HSE06 predicts that orthorhombic CoLiRb2O4 [Fddd, no. 70] has a computed least direct gap of 2.38 eV. HSE06 predicts that orthorhombic ZnYTlSe3 [Cmcm, no. 63] has a computed least direct gap of 2.76 eV, a computed band gap with spin-orbit coupling of 2.54 eV and a computed least direct gap with spin-orbit coupling of 2.64 eV.